Q: What does LDA give for a (11-20) slab of cadmium metagermanate (CdGeO3) (R-3c) (7.9 Å thick film)?
A: The EA is 5.80 eV.

Q: What does HSE06@PBE give for a two-dimensional (2D) nanosheet of BiSb3Se2Te4?
A: The EA is 4.13 eV.